Simulation summary

Q: What does r2SCAN+rVV10 shifted to the HSE06 gap give for AgRuBrCl<sub>6</sub> in P1?
A: The refractive index at 589 nm is 1.36.

Task: estimate the r2SCAN shifted to the HSE06 gap result for Ba<sub>2</sub>Ag(BO<sub>3</sub>)<sub>2</sub> in C2/m.
Answer: refractive index at 589 nm 3.29

Task: estimate the r2SCAN shifted to the HSE06 gap result for Ba<sub>2</sub>NpVO<sub>6</sub> in Fm-3m.
Answer: refractive index at 589 nm 3.85

Q: What does r2SCAN shifted to the HSE06 gap give for RuTa<sub>2</sub>(P<sub>2</sub>O<sub>7</sub>)<sub>3</sub> in P2<sub>1</sub>/c?
A: The refractive index at 589 nm is 0.94.